Calculated properties

Task: estimate the rSCAN result for Pb2ZrHfO6 [Pmm2] ((001)-plane biaxial strain: -1%) (remark: doubtful).
Answer: reciprocal of the direction-averaged inverse hole effective mass 0.577 m₀

Task: estimate the DFT (r2SCAN) result for HfGeO4 [C2/m] (remark: doubtful).
Answer: reciprocal of the direction-averaged inverse hole effective mass 2.375 m₀

Q: What does DFT-PBEsol give for ordered Sn0.75Si0.25O2 [C2/m] ((001)-plane biaxial strain: -0.5%)?
A: The reciprocal of the direction-averaged inverse hole effective mass is 1.508 m₀, the energy relative to the unstrained structure is 0.599 meV per atom and the ⟨σ∥⟩ (tension positive) is -1.534 GPa.

Task: estimate the DFT (LDA) result for SnGeSSe [Pm] ((001)-plane biaxial strain: +3%).
Answer: reciprocal of the direction-averaged inverse hole effective mass 0.625 m₀

Task: estimate the GLLB-SC result for a two-dimensional crystal of ordered Hf0.5Zr0.5S2 (uniaxial strain of +1% in the sheet plane, transverse to the shortest primitive vector).
Answer: reciprocal of the direction-averaged inverse hole effective mass 0.317 m₀

Q: What does rSCAN give for La2ScAlO6 [I4/m]?
A: The reciprocal of the direction-averaged inverse hole effective mass is 1.001 m₀.

Q: What does DFT-PBE give for KBiHf2O6 [Amm2] (at 15 GPa)?
A: The reciprocal of the direction-averaged inverse hole effective mass is 1.631 m₀.

Task: estimate the PBE+D3 result for ordered Mg0.5Zn0.5O [P3m1] (+1.6% [0001] uniaxial strain, lateral dimensions fixed).
Answer: reciprocal of the direction-averaged inverse hole effective mass 0.960 m₀

Task: estimate the DFT (LDA) result for TiF2Cl2 [Cmmm] ((010)-plane biaxial strain: -0.5%) (remark: doubtful).
Answer: reciprocal of the direction-averaged inverse hole effective mass 1.414 m₀

Q: What does DFT-PBEsol give for BeHgZn2Te4 [C2] (ε_biax = +2.4% in the (001) plane, all other strains zero)?
A: The reciprocal of the direction-averaged inverse hole effective mass is 0.158 m₀, the energy relative to the unstrained structure is 10.98 meV per atom and the ⟨σ∥⟩ (tension positive) is 2.559 GPa.

Task: estimate the GLLB-SC result for KLiTa2O6 [R3].
Answer: reciprocal of the direction-averaged inverse hole effective mass 1.885 m₀

Q: What does DFT-PBE give for Lu2GaAlO6 [Cm] (remark: doubtful)?
A: The reciprocal of the direction-averaged inverse hole effective mass is 3.362 m₀.

Q: What does optB88-vdW give for ordered Ge0.25Si0.75O2 [C2] (-1.5% [010] uniaxial strain, lateral dimensions fixed)?
A: The reciprocal of the direction-averaged inverse hole effective mass is 2.383 m₀, the energy relative to the unstrained structure is 0.510 meV per atom and the σ_uniaxial (tensile > 0) is -0.654 GPa.

Q: What does DFT-PBEsol give for ordered Sn0.5Ge0.5S [P1]?
A: The reciprocal of the direction-averaged inverse hole effective mass is 0.401 m₀.

Task: estimate the DFT-PBEsol result for ordered W0.5Mo0.5O3 [P4cc] (ε_[001] = -0.75%, uniaxial) (remark: doubtful).
Answer: reciprocal of the direction-averaged inverse hole effective mass 1.787 m₀

Task: estimate the PBE+D3 result for Cs2Sn2Cl3Br3 [P4mm].
Answer: reciprocal of the direction-averaged inverse hole effective mass 0.059 m₀ and relative energy vs. P-4m2 ordering -1.775 meV per atom